Calculated properties

dissociative electron attachment to gas-phase ZrH3 yielding H⁻ and ZrH2 by B2GP-PLYP-D3(BJ)//ωB97X-D3(BJ) (remark: not checked against measurements) → minimum energy thermochemically required for the reaction at 0 K 2.54 eV
MoOF4* + B* -> MoOF3* + BF* on Mo (110) by rev-vdW-DF2 (remark: this method puts whole depositions too far uphill) → ΔE of reaction with adsorbates at infinite separation -0.96 eV
a-In-Ga-Zn-O (In:Ga:Zn = 5:1:3) containing an O_i defect, at a site where it rests at charge 0 as a peroxide ion, with O bonded to Zn at 2.02 Å, Zn at 2.10 Å, In at 2.23 Å, and O bonded to Zn at 2.00 Å, In at 2.31 Å by r2SCAN meta-GGA (remark: a learned potential made the glass; not checked against measurements, and a related check on crystals missed; a single hole may be bound too weakly; one site in one model) → effective electron correlation energy (U) 0.03 eV
clean W(110), reaction HfCp(NMe2)3 → C11H22HfN3* + H* (by C-H scission; HfCp(NMe2)3 = (cyclopentadienyl)tris(dimethylamido)hafnium) at a full inhibitor layer of acetic acid (bound by AcOH → C2H3O2* + ½ H2; 7.4 per nm²), 1.48 nm² surface unit cell, gas-phase pressure of 10 Pa by transition-state theory on optB88-vdW//r²SCAN+rVV10 (remark: not checked against measurements; from a constrained structure, not a true saddle; the inhibitors move aside, over an unknown barrier; with estimated vibrations) → Arrhenius activation energy for reaction from the adsorbed state (250 °C) 4.25 eV, log10(k/s⁻¹) from the adsorbed state at 250 °C -32.8, log10 of the fraction of impinging molecules that react at 250 °C -45.4
the reaction cyclo[C(CH(CH3)2)CH(O)CHC(CH3)CHCH]* + O* → cyclo[C(CH(CH3)2)CH(O)CHC(CH2)CHCH]* + OH* on Ru(0001) by rev-vdW-DF2 → C-H bond length in the transition state (breaking bond) 1.38 Å, forming H-O bond distance at the TS 1.37 Å, ν‡ (magnitude of the imaginary frequency, fixed slab) 1374 1/cm, net Bader charge of the adsorbate at the transition state -1.52 e, change in forward activation energy on including zero-point energy -0.13 eV
interstitial H near the interface of Si3N4 on Si(001), 0.3 Å into the Si from interface 2, bonded to 1 N at charge +1, bonded to 1 N at charge -1, Fermi level at the VBM of Si, against H2 molecules by HSE06 hybrid DFT (remark: one site in one model; the H stays a proton, with its electrons on the stack's own atoms; not checked against measurements) → formation energy, charge state 0 0.46 eV, formation energy, charge state -1 1.66 eV
CaCu5-type Cu5Sr [P6/mmm] by r²SCAN + Boltzmann transport (remark: this method missed its lab check) → phonon-limited electrical resistivity along a at 673 K 30.7 micro-ohm cm, phonon-limited electrical resistivity along c at 673 K 15.5 micro-ohm cm, direction-averaged phonon-limited resistivity at 673 K 23.1 micro-ohm cm
the reactant complex of the gas-phase protolysis ScBr3 + N2H4 → Sc(NH2NH)Br2 + HBr, singlet by ωB97X-D3(BJ) → entropy minus the summed entropies of the isolated reactants, all at 1 bar and 298 K -147.9 J/(mol K), net Hirshfeld charge on the first reactant moiety -0.44 e
low-density amorphous InGaZnO4 (5.24 g/cm³), O atom (bonded to 1 In, 1 Ga and 1 Zn; to 1 In, 1 Ga and 2 Zn without the defect; 2.16 Å from the defect) at an O vacancy (charge 0; the missing O was bonded to 2 In and 1 Ga; nearest metals In at 1.7 Å, In at 1.8 Å, Ga at 2.2 Å, Ga at 2.9 Å and In at 3.4 Å) by LAK on r²SCAN geometries (remark: such values missed their lab check; a learned potential made the glass; the sign means little, as η is near 1) → NQCC C_Q for ¹⁷O -3.35 MHz
ferroelectric o-phase (Pca21) Hf0.5Zr0.5O2 (001) layer between two grounded W (110) contacts, 8 cation planes thick, ordered alloy, bcc W strained to fit the film, abrupt single-domain model, polarization counted from cubic fluorite, with W in place of all the outermost cations and 1 O added for each outermost cation at its top interface, polarized toward the top interface by r²SCAN+rVV10 (remark: not checked against measurements) → fraction of the bulk out-of-plane polarization retained at the center of the film 99 %
the gas-phase reaction P(NiPr2)3 → P(NHiPr)(NiPr2)2 + propene by PBE0-D3(BJ) (remark: not checked against measurements) → enthalpy of activation, ΔH‡, at T = 298 K for one step 263.4 kJ/mol, entropy of activation at 298 K and 1 bar (one step) 4 J/(mol K)
fluorinated bixbyite In2O3(111), with 3.4 F per nm², reaction In* + 3 F* + 3 Hacac(g) → In vacancy + In(acac)3(g) + 3 HF(g) at a top In atom (originally bonded to 3 O and 3 F), 1.78 nm² cell by HSE06-D3(BJ)//r²SCAN+rVV10 (remark: r2SCAN+rVV10 missed its lab check on which materials etch) → total reaction energy per atom removed 4.56 eV